Calculated properties

- Si dangling bond (backed by two N and one O) with an added SH near the Si$_2$N$_2$O/Si(001) interface, at a depth of 3.4 Å in amorphous Si$_2$N$_2$O from interface 2: DFT (r2SCAN) (remark: one site in one model; its depth differs with its charge; this method missed its lab check) S–H bond length in charge state 0 1.335 Å, sulfur–hydrogen harmonic stretching wavenumber, charge state 0 2719 cm⁻¹, anharmonic ν(S-H), q = 0 2622 cm⁻¹, harmonic S–deuterium stretch wavenumber, q = 0 1953 cm⁻¹, anharmonic fundamental S–²H stretch wavenumber, charge state 0 1902 cm⁻¹